With r2SCAN on HSE06 geometries, we obtain for a silver-for-zirconium substitution in monoclinic zirconia (charge -2, spin 1/2, about C1 symmetry, nucleus: O with 2 Zr at 1.97 to 2.09 Å and 1 Ag at 2.08 Å, 2.08 Å from the atom with the most spin) a quadrupolar coupling constant χ of oxygen-17 of -3.06 MHz and an atomic spin population (Voronoi partitioning) of 0.109 electrons. With r2SCAN on HSE06 geometries, we obtain for a calcium-for-aluminum substitution paired with a germanium-for-aluminum substitution in α-alumina (charge +1, spin 1/2, about C1 symmetry, nucleus: O with 3 Al at 1.86 to 1.94 Å, 1 O at 2.12 Å and 1 Ca at 2.14 Å, 2.12 Å from the atom with the most spin) a quadrupolar coupling constant χ of oxygen-17 of -5.90 MHz and an atomic spin population (Voronoi partitioning) of 0.406 electrons.